{"formula": "NbAs(001) (I4_1md)/Sb2TeSe2(0001) (R3m) junction", "xc": "r²SCAN+rVV10", "shortest interatomic distance across the interface [Å]": 2.85}